compound; symmetry; system; method; remark; result
amorphous In-Ga-Zn oxide (In:Ga:Zn = 2:1:3); -; O atom (neighbours Zn at 1.83 Å (which has 4 O), Zn at 1.87 Å (4 O), In at 2.08 Å (5 O)), defect-free, quenched sample 7, 1 eV broadening, energy scale calibrated to ZnO's measured peak; LAK with a full core hole on r2SCAN geometries; "not checked against measurements; a learned potential made the glass"; "O K-edge absorption intensity at the top of peak 1 of 4 (as a cross section) 0.84 Mb; oxygen K-edge photoabsorption cross section at peak 2 of 4 0.81 Mb; O K-edge XANES peak cross-section (peak 3 of 4) 0.59 Mb; oxygen K-edge X-ray absorption cross section at peak 4 of 4 0.45 Mb"
AlN(0001), with three F for every four top Al atoms; -; C atom (bonded to H and 2 C) of intact adsorbed acetylacetone (enol), coverage 1.00 per nm²; HSE06 ΔSCF on r2SCAN+rVV10 geometries; "its lab check passed, but had no case like this; the slab has an unscreened polarization field; the slab's own field lowers the top's lines by roughly 0.55 eV against the substrate's; a bond of the surface opens"; C 1s binding energy (referenced to the vacuum level of the adsorbate-free surface, calibrated to one measured line) 290.93 eV
a-In-Ga-O (cation ratio In:Ga = 3:1); -; "In atom (bonded to 7 O; to 6 O without the defect; 3.78 Å from the defect) at interstitial H (charge -1; as a hydroxyl; nearest metals Ga at 2.4 Å, In at 2.4 Å, In at 2.5 Å, In at 2.7 Å and In at 3.5 Å)"; DFT-r2SCAN; "not checked against measurements; a learned potential made the glass; metals trap two of the electrons, and in HSE06 such forms are almost never as stable as charge +1; includes a lasting rearrangement of the glass; without the cell's charged background, about 0.2 eV higher per unit of positive charge; with the core hole its sign may differ"; "initial-state In 1s core-level shift (CLS) from the mean In binding energy in the defect-free film 0.07 eV; initial-state In 1s core-level binding energy shift relative to the same atom in the defect-free structure -0.30 eV"
a-Ga-Zn-O (cation ratio Ga:Zn = 5:1); -; "O atom (bonded to 3 Ga; 3.58 Å from the defect) at an O vacancy holding one H (charge +1; as H on metal; the missing O was bonded to 3 Ga; nearest metals Ga at 1.6 Å, Ga at 1.9 Å, Ga at 3.0 Å, Ga at 3.2 Å and Ga at 3.6 Å)"; LAK on r2SCAN geometries; "such values missed their lab check; a learned potential made the glass; includes a lasting rearrangement of the glass; the sign means little, as η is near 1"; C_Q (e²qQ/h) of ¹⁷O 4.68 MHz
amorphous In-Zn oxide (In:Zn = 5:1); -; O atom (neighbours Zn at 1.93 Å (which has 5 O), In at 2.10 Å (5 O), In at 2.14 Å (6 O)), defect-free, quenched sample 3, 1 eV broadening, energy scale calibrated to ZnO's measured peak; r2SCAN with half a core hole; "such values missed their lab check; a learned potential made the glass"; "leading-edge position of the O K-edge XAS at σ_abs = 0.25 Mb 530.93 eV; O K-edge XAS centroid (528–548 eV) 538.74 eV; oxygen K-edge absorption peak energy (1st of 2 peaks) 536.6 eV; energy position of oxygen K-edge XANES peak 2 of 2 546.0 eV"
monoclinic HfO2; #14; Si–W defect pair (Si_Hf–W_Hf), charge +1, spin 1/2, about C1 symmetry, nucleus: O with 1 W at 2.00 Å and 2 Hf at 2.07 to 2.15 Å, 2.0 Å from the atom with the most spin; DFT-HSE06; -; "isotropic ¹⁷O HFCC 1.46 MHz; electron–nuclear dipolar coupling constant T for ¹⁷O (A∥ = A_iso + 2T) -5.62 MHz; oxygen-17 quadrupole coupling constant (QCC) -3.12 MHz; nuclear quadrupole coupling asymmetry η 0.53; site spin magnetisation (Voronoi-cell integration) 0.041 electrons; integrated p spin density inside the atomic PAW sphere 0.012 electrons"
polar orthorhombic (Pca21) ZrO2 with Ba on 3.12% of the cation sites and W on 3.12% of the cation sites; -; stress-free, one quasi-random Zr30BaWO64 cell, uniform polarization reversal with the polar and spacer layers swapping roles; r2SCAN+rVV10; "this method missed its lab check; real films switch at far lower fields"; "theoretical intrinsic coercivity from the steepest slope of the polarization-reversal path, forward 7.0 MV/cm; Ec (intrinsic, max. path slope, backward) 7.4 MV/cm"
Si-O bond breaking by H2O in the water-solvated SiF3-OSi(OH)3 cluster model of SiO2; -; pure water, 2 explicit water molecules added, via the associative pathway; r2SCAN-D4/SMD//B3LYP-D4; "this method missed its lab check; the change with temperature is unreliable"; "log10 of the per-bond transition state theory rate in s⁻¹ at 80 °C in pure H2O 7.2; log10 of the per-bond transition state theory rate in s⁻¹ at 160 °C in pure H2O 6.5"